Calculated properties

Cu2SbAs (Amm2) by r2SCAN -> density of states at the Fermi energy including spin-orbit interaction 0.35 per eV per atom
sodium copper indium selenide (NaCuIn₂Se₄) (I-4, no. 82) by r²SCAN+rVV10 shifted to the HSE06 gap -> calculated absorption edge offset above E_g 0.08 eV, energy at which direct absorption first reaches 10 per micrometre 2.48 eV, direct absorption coefficient at 589 nm 7.1 per μm, maximum theoretical PV efficiency for a 0.5-micrometer-thick absorber (direct absorption only) 31.3 %
Hf₄Ir₃Cu intermetallic (Pmm2, no. 25), 193Ir Mössbauer spectrum by r2SCAN -> mean IS (vs. metallic Ir) 1.67 mm/s
Cs3Er2I9 (P63/mmc) by r²SCAN+rVV10 -> ab-plane hole mass 1.4 m₀, effective mass of holes in the c direction 4.4 m₀
yttrium iridium phosphide (YIr₂P₂) (P4/nmm, no. 129) by r2SCAN -> volume per atom 16.1 Å3/atom
potassium dysprosium oxide (KDyO₂) (R-3m, no. 166) by r²SCAN shifted to the HSE06 gap -> ordinary index n_o at 589 nm (E ⊥ c) 1.87, n (E ∥ c, λ = 589 nm) 1.79
Ba2Au4AlGe3 (P-4m2) by r2SCAN -> average partial charge on barium by Bader partitioning 1.30 e, average partial charge on gold by Bader partitioning -1.07 e, average partial charge on aluminum by Bader partitioning 1.46 e, average partial charge on germanium by Bader partitioning 0.07 e
calcium cerium thorium phosphide (Ca₃Ce₂ThP₆) (C2/m, no. 12) by r²SCAN+rVV10 -> mean Ca Bader volume 14.0 Å³, mean Ce Bader volume 19.6 Å³, mean Th Bader volume 22.0 Å³, mean P Bader volume 32.4 Å³